Calculated properties

crystal & space group & system & functional & result \\
\hline
ordered Mg$_{0.5}$Zn$_{0.5}$Br$_{2}$ & #10 & - & PBE+D3(BJ) & unit cell dimension a 6.243 Å; lattice constant b 3.776 Å; lattice constant c 6.545 Å; volumetric mass density 4.405 g/cc; average nearest-neighbor distance 2.638 Å; cell angle beta (conventional cell) 90.09 deg \\
HgSnN$_{2}$ & #156 & - & PBEsol & cell volume per atom 16.1 Å³/atom \\
LiCoAs & #129 & neutral Li antisite on the As site, 24-atom cell, from the pure elements & MACE-MPA-0 (machine-learned potential) & E$_{f}$ 2.33 eV \\
Mg3SiGe2N6 & P31m & - & PBE & formation energy from the elements -0.65 eV per atom \\